wurtzite GaN (P63mc), interstitial Ni, charge +1, spin 1/2, about Cs symmetry, nucleus: Ga with 4 N at 1.93 to 1.95 Å, 3.84 Å from the atom with the most spin
functional: PBEsol on HSE06 geometries
remark: the isotropic part lacks core polarization
A_iso(⁶⁹Ga): -15.3 MHz
b(⁶⁹Ga) (axial hf term, A∥ = a + 2b): -0.81 MHz